Formula & Functional & Shortest bond from adsorbate C to surface Ru [Å] & Longest C-C bond length within the adsorbate [Å] \\
\hline
Ru(0001) slab with adsorbed cyclo[C(C(C)(CH$_{2}$))CHCHC(CH$_{2}$)CHCH] & rev-vdW-DF2 & 1.97 & 1.48 \\